Calculated properties

LAK gives Zr3AlC (space group No. 221) a volume per atom of 18.9 Å^3/atom.
LDA gives Sc2ZnIn (space group No. 123) (+6.75% [100]/[001] shear strain) a D(E) averaged from about 0.2 eV below to about 0.2 eV above E_F of 0.780 states/eV per atom, a mean Fermi speed of 2.645 10⁵ m/s, a strain energy of 21.55 meV per atom and a stress in shear of 5.308 GPa.